First-principles data

Within HSE, PtLaC2 (Amm2) (remark: doubtful: it includes the strain energy of another functional's geometry) is found to have an energy of formation of -0.4 eV per atom.